Compound; Space group; Case; Functional; Remark; Result
substitutional C at the Pt site 4.0 Å below the Si-terminated PtSi(011) surface; -; indexed with b < a < c, C off-site after relaxation; RPBE on rescaled rev-vdW-DF2 geometries; the same calculation in rev-vdW-DF2 missed its lab check on pure metals; substitution energy of C for Pt (C referenced to gas-phase CH₄ minus 2 H₂, Pt to solid Pt) 4.21 eV
substitutional Al at a site 2.3 Å below the Ru(101̄1) surface; -; -; rev-vdW-DF2; -; "Al height above the topmost atoms of the clean surface -2.31 Å; Al off-centering distance 0.03 Å; shortest Al–Ru distance 2.60 Å; Bader charge of the aluminum atom 1.95 e; largest atomic displacement in the host lattice 0.04 Å"
the aqueous equilibrium C4H5O4⁻ ⇌ C4H4O4²⁻ + H⁺; -; ligand, in any protonation state: succinate; DLPNO-CCSD(T)/CBS//B3LYP-D4 plus ωB97M-V/SMD solvation with no outer waters and a literature proton hydration energy; "the same calculation in ωB97M-V/SMD missed its lab check; the method's mean absolute error on like measurements is 3.2 log units"; ionisation constant pKa at 25 °C 10.3
gas-phase reaction Fe(CO)4(py) → Fe(CO)3(py) + CO; -; py: pyridine; PBE0-D3(BJ); -; "d_reactant(Fe-C), leaving ligand 1.787 Å; cumulative Wiberg-Mayer bond order of the leaving ligand to the remaining fragment 0.80; reciprocal of the compliance constant of the bond that breaks 278 N/m; sum of Bader atomic charges over the leaving ligand in the reactant -0.25 e; vertical electronic dissociation energy (unrelaxed fragments) 213 kJ mol⁻¹"
Mo(110) surface with a 1/2 ML (2×1) oxygen overlayer in threefold sites; -; "N atom (bonded to H, C and N; donating an H bond to O) of intact adsorbed 1,2,4-triazole, adsorption density 0.89 nm⁻²"; PBEsol ΔSCF on r2SCAN+rVV10 geometries; not checked against measurements; core-level N 1s binding-energy shift (relative to N bonded to H, C and N in gaseous triazole, after adding the adsorbate-free surface's work function) -1.43 eV
OH⁻-mediated Si–O bond scission in [Si(OH)₃–OB(OH)₃]⁻ (borosilicate glass cluster model) in water; -; 3 added explicit waters, c(etchant) = 1 mol/L, along the associative path; r2SCAN-D4/SMD//B3LYP-D4; "this method missed its lab check; continuum solvation is poor at so high a charge"; "effective activation Gibbs energy at 25 °C (maximum rise above the lowest preceding minimum, reactants included) 63.9 kJ mol⁻¹; log10 of the per-bond transition state theory rate in s⁻¹ at 25 °C in 1 M etchant 1.6"
hydrogenated amorphous silicon carbide (a-SiC:H, 42 at.% H, Si₄₀C₄₄H₆₀ cell); -; reaction Si-Si + HF → Si-F + H-Si of one molecule with one Si-Si bond, one scissile bond of 2.4 Å chosen for a low-energy transition state, 3 C and 1 Si around the attacked Si, 3 C and 1 Si around the leaving Si at 96°, 101° and 118° to the scissile bond; r2SCAN+rVV10; "the glass is a bond-switching model; other bonds change too"; zero-point vibrational energy (ZPVE) correction to the saddle-point energy relative to the free molecule and the gas-free glass -0.05 eV
gas-phase protolysis Al(N(CH3)2)3 + HCl → Al(N(CH3)2)2Cl + HN(CH3)2; -; -; PBE0-D3(BJ)//ωB97X-D3(BJ); -; ΔH_rxn at 298 K -83.7 kJ mol⁻¹
wurtzite cadmium sulphide; No. 186; Ru at an interstitial site, Δμi = 0 for all elements, relative to the elemental phases; r2SCAN+rVV10 with HSE06 band edges; "a lower state may be missing; not checked against measurements"; "defect formation enthalpy with the Fermi energy at midgap 3.04 eV; thermodynamically stable charge state at EF = E_VBM + Eg/2 2 e"
gas-phase EI fragmentation pathway Ir(CO)(PH₃) + e⁻ → [Ir(PH₃)]⁺ + CO + 2e⁻; -; -; PBE0-D3(BJ)//ωB97X-D3(BJ); not checked against measurements; Eth (thermochemical, 0 K) 9.90 eV
the gas-phase protolysis Zn(C2H5)2 + HN(CH3)2 → Zn(N(CH3)2)(C2H5) + C2H6; -; -; ωB97X-D3(BJ); -; "entropy of activation at 298 K and 1 bar (singlet pathway, from separated reactants) -165.5 J/(mol K); zero-point energy of the singlet transition state relative to the separated reactants -10.9 kJ mol⁻¹"
CoCp(CO)2 adsorbed on Ge(100)-(2×1), with one H on each dimer atom; -; undissociated, 0.78 molecules/nm²; r2SCAN+rVV10; -; "shortest non-bonded adsorbate C to surface H distance 2.72 Å; largest Δr(Co–C) upon adsorption 0.030 Å; largest adsorption-induced change in C-C bond length 0.017 Å"
4H-SiC; P63mc; O on C's site next to interstitial O, 4H polytype, charge +2, on the C site with 4 Si at 1.88 to 1.90 Å, atom: Si with 2 O at 1.60 to 1.83 Å and 2 C at 1.80 Å, 1.6 Å from the defect; PBEsol ΔSCF on r2SCAN geometries; "such values missed their lab check; the frozen core may make Si's shifts 10 to 20% too large"; "silicon 2p core-electron binding energy minus its value at the same site in the defect-free lattice 2.00 eV; Si 2p binding energy minus its site-averaged value in the defect-free lattice 2.02 eV"
amorphous InGaZnO4 (cooled at 3 K/ps); -; "Ga atom (bonded to 5 O; 3.57 Å from the defect) at an O vacancy (charge 0; the missing O was bonded to 1 Ga and 3 Zn; nearest metals Ga at 1.6 Å, Zn at 1.8 Å, Zn at 1.8 Å, Zn at 3.1 Å and Ga at 3.4 Å)"; r2SCAN; "not checked against measurements; a learned potential made the glass; with the core hole its sign may differ"; "initial-state Ga 1s core-level shift (CLS) from the mean Ga binding energy in the defect-free film -0.02 eV; initial-state Ga 1s core-level binding energy shift relative to the same atom in the defect-free structure -0.03 eV"
gas-phase dissociation SiH2(OMe)2 → SiH(OMe)2 + H; -; -; ωB97M-V//ωB97X-D3(BJ); not checked against measurements; ΔE_diss(0 K) 4.06 eV
the reaction Co(CO)3(NO)* → Co(CO)3* + NO* on Si-terminated CoSi2(111); -; -; harmonic transition-state theory on RPBE//rev-vdW-DF2; "the path may rise further; only an estimate, as no saddle converged"; "log₁₀(k_−1/s⁻¹), reverse step, per site with θ = 1 for each reacting adsorbate, T = 300 °C 1.7; log10 of the reactive sticking probability at 300 °C -13.9"
an O vacancy holding one H in amorphous In-Ga oxide (In:Ga = 1:5); -; charge -1, with H bonded to Ga at 1.77 Å, In at 1.86 Å, and 2.51 Å from the nearest O; r2SCAN; "a learned potential made the glass; this method's wavenumbers just missed their lab check"; "highest-frequency H vibrational mode (harmonic) 1414 cm-1; q_Bader(H) -0.43 e"
methylated a-SiO₂ slab modeling SiOCH, bearing 2.8 Si-CH₃ groups and 1.4 OH groups per nm²; -; "MoCl5 adsorbed on a full inhibitor layer of bis(dimethylamino)dimethylsilane (bound by SiMe2(NMe2)2 + H* → SiC4H12N* + C2H7N; 0.7 per nm²), surface cell area 1.45 nm²"; transition-state theory on rev-vdW-DF2//r2SCAN+rVV10; "not checked against measurements; one patch of a glass that a learned potential made; the adsorbed precursor is ionized, so this holds only at about one per cell; the slab may have a lower form; with estimated vibrations"; "Ea(molecular desorption, 400 °C) in the Arrhenius rate law 0.60 eV; lg(k_des/s⁻¹), molecular desorption, T = 250 °C 10.7; lg(k_des/s⁻¹), molecular desorption, T = 400 °C 12.0; lg(k_des/s⁻¹), molecular desorption, T = 550 °C 12.8"
zinc-blende boron nitride; -; -; r2SCAN; -; "N–B distance to the 4 nearest B neighbors 1.56 Å; force constant k of the N–B stretch (4 nearest B atoms) 9.3 eV/Å²"
polar orthorhombic (Pca21) HfO₂ with Ti on 18.8% of the cation sites; -; cell and ions relaxed to zero stress, single Hf₂₆Ti₆O₆₄ SQS cell; HSE06; not checked against measurements; orientationally averaged ε∞ 4.61
gas-phase reaction [InMe]2 → 2 InMe; -; -; a collision-limit estimate on r2SCAN-D4//PBE0-D3(BJ); not checked against measurements; "maximum possible log10 k∞ at 200 °C, k∞ in s⁻¹ 10.7; maximum possible log10 k∞ at 300 °C, k∞ in s⁻¹ 11.8; maximum possible log10 k∞ at 400 °C, k∞ in s⁻¹ 12.5"
reaction SiCl(SH)(g) → SiCl(g) + SH(g); -; -; CCSD(T)//ωB97X-D3(BJ); not checked against measurements; ΔE_diss(0 K) 3.62 eV
reaction Nb(SH)₄(g) → Nb(SH)₃(g) + SH(g); -; -; B2GP-PLYP-D3(BJ)//ωB97X-D3(BJ); not checked against measurements; ΔE_diss(0 K) 3.62 eV
wurtzite aluminum nitride; -; Al vacancy paired with H at an interstitial site, defect charge 0, total spin 1, approximate point group Cs; PBEsol on HSE06 geometries; -; "combined contribution of all aluminum atoms to the net spin magnetisation 0.04 electrons; combined contribution of all hydrogen atoms to the net spin magnetisation 0.01 electrons; combined contribution of all nitrogen atoms to the net spin magnetisation 1.94 electrons"